DFT results

| crystal | system | method | remark | result |
|---|---|---|---|---|
| methylated a-SiO<sub>2</sub> representing SiOCH, with surface densities of 2.8 nm⁻² for Si-CH<sub>3</sub> and 1.4 nm⁻² for OH | reaction AsH3 → AsH2* + H* (with the H going to the surface's O, opening one of the surface's Si-O bonds), A = 1.45 nm² per cell | r2SCAN+rVV10 | one patch of a glass that a learned potential made; the slab may have a lower form | d<sub>TS</sub>(H–O) of the bond formed in the reaction 1.04 Å; d<sub>TS</sub>(As–Si) of the bond formed in the reaction 2.83 Å; As–H separation at the saddle point for the bond that breaks 2.03 Å; O–Si separation at the saddle point for the bond that breaks 1.88 Å; lower bound on the imaginary frequency of the transition state 180 cm^-1 |
| amorphous HfO<sub>2</sub> with 6.7×10¹⁴ OH/cm² | reaction C11H19O2* + H* → Hthd at a full inhibitor layer of 2,2,6,6-tetramethyl-3,5-heptanedione (enol) (bound by Hthd + OH* → C11H19O2* + H2O; 1.7 per nm²), A = 1.19 nm² per cell | r2SCAN+rVV10 | one patch of a glass that a learned potential made | d<sub>TS</sub>(H–O) of the bond formed in the reaction 1.07 Å; O–H separation at the saddle point for the bond that breaks 1.51 Å; shorter of the two scissile oxygen–hafnium bond distances at the transition state 2.29 Å; oxygen–hafnium distance in the transition state for the longer of the two such bonds broken in the reaction 2.50 Å; lower bound on the imaginary frequency of the transition state 616 cm^-1; zero-point correction to the energy barrier (ΔZPE‡) -0.08 eV |
| amorphous Al<sub>2</sub>O<sub>3</sub> with 7.2×10¹⁴ OH/cm² | reaction C3H7Cl2OSi* + H2 → C3H8Cl2OSi + H* at a full inhibitor layer of trichloro(propyl)silane (bound by Si(nPr)Cl3 + H* → SiC3H7Cl2* + HCl; 2.7 per nm²), A = 1.11 nm² per cell | r2SCAN+rVV10 | one patch of a glass that a learned potential made; the slab has a lower form | d<sub>TS</sub>(H–O) of the bond formed in the reaction 1.04 Å; d<sub>TS</sub>(H–Al) of the bond formed in the reaction 1.72 Å; H-H separation in the transition state, bond broken in the reaction 1.38 Å; lower bound on the imaginary frequency of the transition state 134 cm^-1 |
| amorphous Ta<sub>2</sub>O<sub>5</sub> with 4.7×10¹⁴ OH/cm² | reaction C4H10O3P* + H2 → BuPO3H2 + H* at a full inhibitor layer of butylphosphonic acid (bound by BuPO3H2 + OH* → PC4H10O3* + H2O; 4.7 per nm²), A = 1.27 nm² per cell | r2SCAN+rVV10 | one patch of a glass that a learned potential made; the reference surface relaxed to a lower form; the slab has a lower form | d<sub>TS</sub>(H–O) of the bond formed in the reaction 1.31 Å; d<sub>TS</sub>(H–Ta) of the bond formed in the reaction 1.95 Å; H-H separation in the transition state, bond broken in the reaction 0.90 Å; shorter of the two scissile oxygen–tantalum bond distances at the transition state 2.08 Å; oxygen–tantalum distance in the transition state for the longer of the two such bonds broken in the reaction 3.57 Å; lower bound on the imaginary frequency of the transition state 414 cm^-1 |
| hydroxylated m-ZrO<sub>2</sub>(-111) with 4.5 × 10¹⁴ bridging OH/cm² | reaction C3H9OSi* + H* → C3H10OSi at a full inhibitor layer of (dimethylamino)trimethylsilane (bound by SiMe3(NMe2) + H* → SiC3H9* + C2H7N; 3.0 per nm²), A = 1.33 nm² per cell | r2SCAN+rVV10 | - | d<sub>TS</sub>(H–O) of the bond formed in the reaction 1.13 Å; O–H separation at the saddle point for the bond that breaks 1.34 Å; O–Zr separation at the saddle point for the bond that breaks 2.26 Å; lower bound on the imaginary frequency of the transition state 312 cm^-1; zero-point correction to the energy barrier (ΔZPE‡) -0.08 eV |
| TiN(111), with a full layer of O in the places of the next N, and H on one O in three | reaction H2 → H* + H*, 0.93 nm² cell | r2SCAN+rVV10 | - | H-O distance at the transition state (a bond that the reaction forms, shorter of two) 0.97 Å; H-O distance at the transition state (a bond that the reaction forms, longer of two) 1.63 Å; H-H separation in the transition state, bond broken in the reaction 2.28 Å; lower bound on the imaginary frequency of the transition state 543 cm^-1 |
| β-Si<sub>3</sub>N<sub>4</sub>(0001) with respective NH<sub>2</sub> and NH surface densities of 6.0 and 6.0 nm⁻² | reaction N-H* + AlMe2(OiPr) → N-AlMe2* + iPrOH (first ligand exchange), in-plane supercell area of 1.50 nm² | r2SCAN+rVV10 | - | TS bond length of the new H-O bond 1.13 Å; TS bond length of the new Al-N bond 1.91 Å; saddle-point distance R(N···H) of the bond broken in the reaction 1.46 Å; saddle-point distance R(Al···O) of the bond broken in the reaction 1.91 Å; TS imaginary frequency (lower bound) 778 cm^-1 |
| AlN(0001), with NH2 on three in four of the top Al atoms and NH3 on the rest | reaction N-H* + MoO2(acac)2 → N-MoO(OH)(acac)2* (MoO2(acac)2 = bis(acetylacetonato)dioxomolybdenum), 1.00 nm² cell | r2SCAN+rVV10 | crowded by its periodic images; other bonds change too; the polar slab has an unscreened field | d<sub>TS</sub>(H–O) of the bond formed in the reaction 1.09 Å; d<sub>TS</sub>(Mo–N) of the bond formed in the reaction 1.96 Å; N–H separation at the saddle point for the bond that breaks 1.45 Å; lower bound on the imaginary frequency of the transition state 181 cm^-1 |